GaAsO3 (No. 54); DFT-r2SCAN; mean Bader effective charge QB of Ga 1.98 e; mean Bader effective charge QB of As 1.84 e; mean Bader effective charge QB of O -1.27 e
CsBaPaO4 (No. 107); DFT-r2SCAN; mean Bader effective charge QB of Cs 0.81 e; mean Bader effective charge QB of Ba 1.60 e; mean Bader effective charge QB of Pa 2.88 e; mean Bader effective charge QB of O -1.32 e
CaNiCu (No. 8); DFT-r2SCAN; mean Bader effective charge QB of Ca 1.33 e; mean Bader effective charge QB of Ni -0.72 e; mean Bader effective charge QB of Cu -0.62 e
Ca5AgAu2 (I4/mcm); DFT-r2SCAN; mean Bader effective charge QB of Ca 1.28 e; mean Bader effective charge QB of Ag -2.39 e; mean Bader effective charge QB of Au -1.96 e
Y6CoS4 (No. 63); DFT-r2SCAN; mean Bader effective charge QB of Y 1.54 e; mean Bader effective charge QB of Co -2.57 e; mean Bader effective charge QB of S -1.67 e
Y2Pt4In3Ge (No. 115); DFT-r2SCAN; mean Bader effective charge QB of Y 1.81 e; mean Bader effective charge QB of Pt -1.23 e; mean Bader effective charge QB of In 0.45 e; mean Bader effective charge QB of Ge -0.07 e
Tm2O2Se (thulium oxyselenide) (No. 164); DFT-r2SCAN; mean Bader effective charge QB of Tm 2.10 e; mean Bader effective charge QB of O -1.43 e; mean Bader effective charge QB of Se -1.35 e
La3RhPd (No. 2); DFT-r2SCAN; mean Bader effective charge QB of La 1.07 e; mean Bader effective charge QB of Rh -1.68 e; mean Bader effective charge QB of Pd -1.52 e
Mo4Mn2Zn3C3 (C2/c); DFT-r2SCAN; mean Bader effective charge QB of Mo 0.89 e; mean Bader effective charge QB of Mn 0.76 e; mean Bader effective charge QB of Zn -0.22 e; mean Bader effective charge QB of C -1.47 e
Hf2FePdBi2 (No. 122); DFT-r2SCAN; mean Bader effective charge QB of Hf 1.51 e; mean Bader effective charge QB of Fe -0.88 e; mean Bader effective charge QB of Pd -1.25 e; mean Bader effective charge QB of Bi -0.45 e
BaNd2Mo4O16 (C2/c); DFT-r2SCAN; mean Bader effective charge QB of Ba 1.73 e; mean Bader effective charge QB of Nd 2.32 e; mean Bader effective charge QB of Mo 2.74 e; mean Bader effective charge QB of O -1.08 e
La3Pd3Ga8 (No. 71); DFT-r2SCAN; mean Bader effective charge QB of La 1.46 e; mean Bader effective charge QB of Pd -0.74 e; mean Bader effective charge QB of Ga -0.27 e
Li2Mo4O13 (P-1); DFT-r2SCAN; mean Bader effective charge QB of Li 0.92 e; mean Bader effective charge QB of Mo 2.79 e; mean Bader effective charge QB of O -1.00 e
VNi4Pt4 (No. 1); DFT-r2SCAN; mean Bader effective charge QB of V 1.36 e; mean Bader effective charge QB of Ni 0.23 e; mean Bader effective charge QB of Pt -0.58 e
Cs2KPtO2 (No. 58); r2SCAN+rVV10; mean Bader effective charge QB of Cs 0.75 e; mean Bader effective charge QB of K 0.83 e; mean Bader effective charge QB of Pt 0.02 e; mean Bader effective charge QB of O -1.18 e
LaMg3Co8 (R3m); DFT-r2SCAN; mean Bader effective charge QB of La 1.10 e; mean Bader effective charge QB of Mg 1.55 e; mean Bader effective charge QB of Co -0.72 e